DFT results

Sr2NbO3N (Cmcm), (100) surface, ending in O over Sr, from the bulk band edges by DFT-r2SCAN -> ionisation energy 2.98 eV
Cu$_{3}$La$_{3}$Sb$_{4}$ (No. 220), copper self-interstitial by r2SCAN with HSE06 band edges -> E(+/0) - E$_{VBM}$ 0.53 eV, donor ionization energy (+/0) 0.01 eV